Calculated properties

With LDA (VWN), we obtain for tetragonal LaFeGa5 [P4/mmm, no. 123] (in the ScFeGa5 lattice) an electronic DOS in a window of about ±0.2 eV centered on the Fermi energy of 0.441 states/eV per atom.
Calculations on Mg2SiGe2 [Cm] with r²SCAN yield an electronic DOS in a window of about ±0.2 eV centered on the Fermi energy of 0.210 states/eV per atom, a Voigt–Reuss–Hill shear modulus of 19.53 GPa, an E_VRH of 52.36 GPa, a ν_VRH of 0.340, a polycrystalline longitudinal sound velocity of 4.800 km/s and a polycrystalline transverse sound velocity of 2.362 km/s.
With AM05+SOC, we obtain for cubic VCo [Pm-3m, no. 221] an electronic DOS in a window of about ±0.2 eV centered on the Fermi energy of 1.181 states/eV per atom, a maximum atom-resolved spin moment of 1.211 μB and a largest orbital moment magnitude on any atom of 0.041 μB.
With AM05, we obtain for trigonal RhAuSn2 [P-3m1, no. 164] (in the NiAuSn2 lattice) an electronic DOS in a window of about ±0.2 eV centered on the Fermi energy of 0.399 states/eV per atom and an average electron speed at the Fermi level of 8.936 10⁵ m/s.
With r²SCAN, we obtain for tetragonal VCo3Al2 [P4/mmm, no. 123] (ε = +2.4% along [001], all other strain components zero) an electronic DOS in a window of about ±0.2 eV centered on the Fermi energy of 0.556 states/eV per atom, a spin polarisation near the Fermi level of 72.25 %, a maximum atom-resolved spin moment of 1.107 μB, an energy relative to the unstrained structure of 5.355 meV/atom and a uniaxial normal stress (compression negative) of 6.158 GPa.
With LDA, we obtain for MoSi2-type Zr2Pd [I4/mmm] (+1.5% shear strain between [110] and [001]) an electronic DOS in a window of about ±0.2 eV centered on the Fermi energy of 0.659 states/eV per atom, an average electron speed at the Fermi level of 4.334 10⁵ m/s, an energy relative to the unstrained structure of 0.931 meV/atom and a shearing stress (τ) of 1.043 GPa.
With AM05, we obtain for orthorhombic VMoSi [Ima2, no. 46] (in the TiMoSi lattice) an electronic DOS in a window of about ±0.2 eV centered on the Fermi energy of 1.060 states/eV per atom.
With r²SCAN+SOC, we obtain for tetragonal Zr2AgAl [P4/mmm, no. 123] (ε = +1.5% along [110], all other strain components zero) (remark: doubtful: the average over energy may be far from the value at the Fermi level itself, and can even change the other way) an electronic DOS in a window of about ±0.2 eV centered on the Fermi energy of 0.812 states/eV per atom.
With LDA, we obtain for orthorhombic SnGe5Si2 [Cmm2, no. 35] (biaxial ε_∥ = +3%, (001) plane) an electronic DOS in a window of about ±0.2 eV centered on the Fermi energy of 0.044 states/eV per atom, an energy relative to the unstrained structure of 15.27 meV/atom and a half-trace of the in-plane stress tensor (compression negative) of 3.364 GPa.
Calculations on rhombohedral Mo2N [R-3m, no. 166] with LDA yield an electronic DOS in a window of about ±0.2 eV centered on the Fermi energy of 0.556 states/eV per atom and an average electron speed at the Fermi level of 4.233 10⁵ m/s.
With r²SCAN+SOC, we obtain for tetragonal Mg2Pd [I4/mmm, no. 139] (in the Ti2Pd lattice) an electronic DOS in a window of about ±0.2 eV centered on the Fermi energy of 0.318 states/eV per atom and an average electron speed at the Fermi level of 8.828 10⁵ m/s.
Calculations on hexagonal LaPtZn [P-6m2, no. 187] with WC yield an electronic DOS in a window of about ±0.2 eV centered on the Fermi energy of 0.626 states/eV per atom and an average electron speed at the Fermi level of 4.808 10⁵ m/s.
Calculations on hexagonal Zn3InAl [P63mc, no. 186] with r²SCAN+D3(BJ) (remark: doubtful: the k-mesh, or the interpolation on it, may be too coarse) yield an electronic DOS in a window of about ±0.2 eV centered on the Fermi energy of 0.333 states/eV per atom.
Calculations on cubic LiTeF6 [Fm-3m, no. 225] with optB88-vdW yield an electronic DOS in a window of about ±0.2 eV centered on the Fermi energy of 0.451 states/eV per atom.
With SG4, we obtain for hexagonal AlB2 [P6/mmm, no. 191] (-1.2% [11-20] uniaxial strain) an electronic DOS in a window of about ±0.2 eV centered on the Fermi energy of 0.123 states/eV per atom, an energy relative to the unstrained structure of 2.289 meV/atom and a uniaxial normal stress (compression negative) of -7.180 GPa.
Calculations on Cr3N2 [R-3m] with LDA (VWN) yield an electronic DOS in a window of about ±0.2 eV centered on the Fermi energy of 0.763 states/eV per atom.